r2SCAN predicts that Hf on the Nb site in NbVSb4 in Cm, monoclinic (on 1 of 6 sublattice sites) has a substitution energy of -0.26 eV.
HSE06 predicts that neutral Ga on the Ir site (site 1 of 2) in Sc5Ir4Ga in P4/mmm, tetragonal (40 atoms per supercell) has a calculated HOMO-LUMO energy gap ΔE_HL of 0.000 eV.
rev-vdW-DF2 predicts that LaYCu4Si4 in Cmmm, orthorhombic has a calculated E_g of 0.00 eV.
r2SCAN predicts that neutral S on the Pd site (site 1 of 2) in SrPd2S4 in P21/m, monoclinic (28-atom supercell, elemental reference states) has a defect formation enthalpy ΔH_f of 2.20 eV.
r2SCAN gives Mo on the vanadium site in BaRuV2O8 in P-3m1, trigonal (on 1 of 6 sublattice sites) a unit-cell edge length a of 5.547 Å, a unit-cell edge length c of 7.145 Å, a ⟨d_NN⟩ (dopant site, 4-fold coordination) of 1.766 Å and a per-atom volume change ΔV/V_0 of 1.397 %.
r2SCAN gives a (11-20)-oriented In2Al2N3P surface in P3m1, trigonal (t_film = 8.5 Å) an average nearest-neighbour interatomic distance of 2.009 Å, a separation of the film's two opposite outermost atomic planes of 8.802 Å and a minimum nearest-neighbour distance of 1.767 Å.
PBEsol predicts that Ba4Mg4Pb3Ge in I4mm, tetragonal has a polycrystalline longitudinal sound velocity of 3.186 km/s, a S-wave velocity of the polycrystalline material of 1.881 km/s and a θ_D^el of 195.9 K.
r2SCAN gives the (001) surface of BaPdIn in C2/m (11.4 Å film) an E_surf of 0.45 J/m2.
optB88-vdW predicts that In substituting for Hf (13-fold site) in Hf5Te4 in I4/m (1 in 15) has an electronic density of states near the Fermi level (within about 0.4 eV) of 0.572 states/eV per atom.
r²SCAN+D3(BJ) gives an atomically thin sheet of TiSTe in P2/m, monoclinic (2L) a cleavage energy of 0.44 J/m2.
optB88-vdW predicts that Re on the Si site in C-type lutetium disilicate (on 1 of 6 sublattice sites) (remark: doubtful: it includes the strain energy of another functional's geometry) has a substitution energy of 7.45 eV.
r2SCAN gives As substituting for Si (site 2 of 3) in CoSi4 in P3121 (1 in 24) a substitution energy of 0.18 eV.
HSE06 gives a (010)-oriented ordered Cd0.5Hg0.5Se surface in Cm, monoclinic (t_film = 4.3 Å) an average nearest-neighbour interatomic distance of 2.578 Å, a separation of the film's two opposite outermost atomic planes of 2.633 Å and a minimum nearest-neighbour distance of 2.576 Å.
LDA predicts that a (10-10)-oriented La3In2Ga surface in P-3m1, trigonal (t_film = 9.4 Å) has a calculated E_g of 0.00 eV.
HLE16 gives RaSr2F6 in I4/mmm a m_e* of 0.70 m₀.
MS1 gives Ag on the Ni site in Ti2Ni in Fd-3m, cubic (on 1 of 8 sublattice sites) (remark: doubtful: it includes the strain energy of another functional's geometry) a substitution energy of 1.13 eV.
PBEsol gives LaNiGe2 in Pnma a ΔH_f of -0.79 eV/atom.
r²SCAN+rVV10 gives Fe on the Pt site in 1T-platinum disulphide in P-3m1, trigonal (on 1 of 9 sublattice sites) (remark: doubtful: the moment doesn't fit the electron count, so bands are partly filled on this k-mesh) a total spin moment m_s of the cell of 1.465 μ_B and a highest spin moment of any atom of 1.447 μ_B.
PET-OMat-S (machine-learned potential) gives Ca on the Ba site in Ba3GeO5 in P-43m, cubic (on 1 of 12 sublattice sites) a substitution energy of -0.14 eV.
optB86b-vdW gives a neutral V-on-Zr antisite in ZrV4W in F-43m (24-atom cell, from the pure elements) (remark: doubtful: it includes the strain energy of another functional's geometry) a defect formation enthalpy ΔH_f of 0.33 eV.
MS0 gives the (11-20) surface of MnFe2Ni in P3m1 (7.3 Å film) a net magnetization of 2.64 μ_B/atom.
TASK gives CrIr4Rh2Pd in P-4m2 (remark: doubtful) a net magnetization of 0.02 μ_B/atom.
LDA gives the (0001) surface of NbMo6 in R-3m (6.4 Å film) an electronic density of states near the Fermi level (within about 0.2 eV) of 1.039 states/eV per atom.
r²SCAN+D3(BJ) gives Zr on the Y site in YSnSe2O in Cmme, orthorhombic (on 1 of 6 sublattice sites) (remark: doubtful: it includes the strain energy of another functional's geometry) a substitution energy of 0.12 eV.